DFT results

Task: estimate the MS-PBEl result for the point defect Ag_Ir in BaCuIrNi (No. 160) (1 in 8) (remark: doubtful: it includes the strain energy of another functional's geometry).
Answer: ΔE_sub 0.12 eV